Calculated properties

We ran LAK on r2SCAN geometries on a Ga atom (bonded to 4 O; 2.36 Å from the defect) at an O vacancy (charge +2; the missing O was bonded to 3 In and 1 Ga; nearest metals In at 2.2 Å, Ga at 2.4 Å, In at 2.4 Å, In at 2.6 Å and Ga at 3.4 Å) in amorphous InGaZnO₄ (remark: such values missed their lab check; a learned potential made the glass) and found that its quadrupole coupling C_Q of ⁷¹Ga is -21.6 MHz.